First-principles data

At the DD-RSH-CAM level, C replacing Sb in monoclinic BiSbTe₃ (P2/m) (an ordered alloy) shows a distance from the C atom to its nearest neighbour, Te (charge +1) of 2.07 Å, a displacement of the C atom from the lattice site (charge +1) of 1.35 Å, a distance from the C atom to its nearest neighbour, Te (charge 0) of 2.09 Å, a displacement of the C atom from the lattice site (charge 0) of 1.30 Å, a distance from the C atom to its nearest neighbour, Te (charge -1) of 2.24 Å and a displacement of the C atom from the lattice site (charge -1) of 0.57 Å.